Simulation summary

- CuO (space group P4_2/mmc), [110] axis strained uniaxially by +2%: PBE average strain perpendicular to the loading direction -0.906 %
- PtCu4Al2 (space group R3m), [0001] axis strained uniaxially by -1.6%: PBEsol average strain perpendicular to the loading direction 0.486 %
- CdScInO4 (space group R3m), [0001] axis strained uniaxially by +1.5%: PBE average strain perpendicular to the loading direction -0.379 %
- Ni2Zn2SbAs (space group P4mm), [001] axis strained uniaxially by -1.5%: PBEsol average strain perpendicular to the loading direction 0.488 %
- CuRu2P2I2 (space group F-43m), [111] axis strained uniaxially by +0.5%: PBE (remark: doubtful) average strain perpendicular to the loading direction -0.096 %
- KCoF3 (space group P4/mmm), [110] axis strained uniaxially by +0.8%: PBEsol average strain perpendicular to the loading direction -0.254 %
- Li4In2GaAs (space group R-3m), -0.8% uniaxial strain along [11-20]: PBEsol average strain perpendicular to the loading direction 0.316 %
- proustite Ag3AsS3, [0001] axis strained uniaxially by +1.5%: PBEsol average strain perpendicular to the loading direction -0.546 %
- 1T-TaS2 (space group P-3m1), [1-100] axis strained uniaxially by +0.5%: PBE+D3(BJ) average strain perpendicular to the loading direction -0.080 %
- ordered Sb2Te0.5Se0.5 (space group P-3m1), [0001] axis strained uniaxially by +1.5%: PBEsol average strain perpendicular to the loading direction -0.488 %
- ordered Cd0.5Zn0.5S (space group P3m1), [11-20] axis strained uniaxially by +2%: PBE average strain perpendicular to the loading direction -0.619 %
- GeSi3O8 (space group P3), -1.6% uniaxial strain along [0001]: PBEsol average strain perpendicular to the loading direction 0.621 %